With r2SCAN, we obtain for Mg<sub>3</sub>VO<sub>4</sub> [Cmmm, No. 65] a cell volume per atom of 9 Å³ per atom.
With HSE06, we obtain for CaSiF6 [P312] a calculated energy band gap of 10.2 eV.